Computed values

Calculations on Hf on the Si site in beta-Si3N4 [P63/m, hexagonal] (net spin 1 μB at charge -1 and 0 μB at charge -2) with r2SCAN meta-GGA (remark: such energies were too low in their lab check) yield a vertical photoionization energy (electron release from charge -2) of 2.10 eV and a vertical emission energy if radiative (hole capture at charge -2) of 2.89 eV.
With HISS, we obtain for interstitial Fe in α-quartz SiO2 [P3221] (net spin 3 μB at charge +1 and 4 μB at charge 0, in a metastable form at charge 0) (remark: such values missed their lab check) a vertical photoionization energy (electron release from charge 0) of 4.31 eV and a vertical emission energy if radiative (hole capture at charge 0) of 4.67 eV.